Crystal & Symmetry & Functional & Volume [Å³/atom] \\
\hline
Cu2SiSe2S & Cc & HSE06 & 19.8 \\